Simulation summary

[ωB97X-D3(BJ)] gaseous [(GaH3)2]⁺, doublet, in loosely held pieces, cation of: gallium trihydride dimer: Ga-Ga distance = 2.739 Å, shortest Ga-H distance = 1.540 Å